Computed values

## ilmenite-type SnCaO3, point defect Bi_Sn, 1 out of 8
DFT-PBEsol results
total spin moment per cell: 1 μ_B
highest spin moment of any atom: 0.154 μ_B

## SnZn4Sc3Si [P-6, #174]
DFT-HSE06 results
E_form: -0.53 eV atom⁻¹

## MgCaGe (100) [Pnma, #62], 11.1 Å thick film
MS-PBEl results
IP: 1.96 eV

## Bi3Au2 [P6_3/mmc, #194], point defect In_Au, 1 out of 12
r2SCAN+SOC results
density of states within about 0.4 eV of the Fermi energy: 0.414 states/eV per atom